DFT results

formula  system  method  remark  modification-induced work function change, ΔΦ [eV]
Ir(100) + 6.8 H/nm² (adsorbed on the bare surface)  cell area 1.18 nm²  r²SCAN+rVV10  this method missed its lab check on level shifts  0.01